Simulation summary

ordered CdSe0.5Te0.5 (No. 160), ε_[0001] = +1%, uniaxial by r2SCAN meta-GGA -> mean lateral strain ε_lat -0.298 %
In4Ga3P3As4 (No. 160), ε_[0001] = +1.5%, uniaxial by r2SCAN meta-GGA -> mean lateral strain ε_lat -0.315 %
V3Mo2 (R-3m), -1.5% uniaxial strain along [0001] by r2SCAN meta-GGA -> mean lateral strain ε_lat 0.605 %
Ga3BP4 (No. 160), ε_[0001] = -1%, uniaxial by r2SCAN meta-GGA -> mean lateral strain ε_lat 0.196 %